DFT results

Task: estimate the DFT-PBEsol result for HK2RbTe in P4/mmm, No. 123.
Answer: ΘD (elastic) 203.5 K

Q: What does DFT-HSE06 give for ScZrRu2 in P4/mmm?
A: The ΘD (elastic) is 429.3 K.

Task: estimate the DFT-PBEsol result for lutetium oxide fluoride in Pnma, No. 62.
Answer: ΘD (elastic) 354.1 K

Q: What does DFT-PBEsol give for InNi2Sb in P-6m2, No. 187?
A: The ΘD (elastic) is 307.0 K.

Q: What does DFT-PBEsol give for AuB4Ba2Pt2Rh in C222, No. 21?
A: The ΘD (elastic) is 284.8 K.

Task: estimate the DFT-r2SCAN result for Cd2MgSTe2 in P3m1, No. 156.
Answer: ΘD (elastic) 190.0 K

Q: What does PET-OMAD-S (machine-learned potential) give for ordered Sn0.6Si0.4 in Imm2, No. 44?
A: The ΘD (elastic) is 234.7 K.

Q: What does DFT-HSE06 give for Al3InN2P2 in P3m1, No. 156?
A: The ΘD (elastic) is 502.9 K.

Q: What does DFT-PBEsol give for HfZr2WN4 in Pmm2?
A: The ΘD (elastic) is 568.0 K.

Q: What does DFT-PBEsol give for BiCdCl6In in P312, No. 149?
A: The ΘD (elastic) is 127.8 K.

Task: estimate the DFT-PBEsol result for Sr6AgN in C2/m.
Answer: ΘD (elastic) 164.3 K

Q: What does DFT-PBEsol give for AlV2 in I4/mmm, No. 139?
A: The ΘD (elastic) is 601.9 K.

Q: What does DFT-PBEsol give for Sc2RuIr in P4/mmm?
A: The ΘD (elastic) is 364.9 K.

Q: What does DFT-PBEsol give for Sc2In3N5 in Imm2?
A: The ΘD (elastic) is 394.8 K.

Q: What does DFT-PBEsol give for BeMg3Se4 in I-42m, No. 121?
A: The ΘD (elastic) is 280.5 K.

Task: estimate the DFT-r2SCAN result for Br3InTl in R3, No. 146.
Answer: ΘD (elastic) 87.42 K